DFT results

monoclinic FeAsP in P2/m, using the RuAsP cell parameters / HSE06 / computed bandgap: 1.1 eV
CsCl-type iron monoaluminide, sheared by +3% between the [001] and [110] axes / LDA / net magnetization: 0.3 μB per atom
trigonal Ta<sub>3</sub>MoN<sub>2</sub> (tantalum molybdenum nitride) in P3m1, (0001) biaxial strain, ε = +3% / HSE06 / computed bandgap: 0.0 eV
Ba2SrCoSe6 in Fm-3m / PBEsol / atomic volume: 27 Å³ per atom